Crystal  Space group  Case  Method  Remark  Surface energy γ [J/m²]
InBr2 (001)  Pnna, #52  5.2 Å thick layer  r²SCAN+SOC  doubtful: it includes the strain energy of another functional's geometry  0.05
RhMnAs (11-20)  P63mc, #186  6.0 Å thick layer  HSE06  doubtful: it includes the strain energy of another functional's geometry  1.15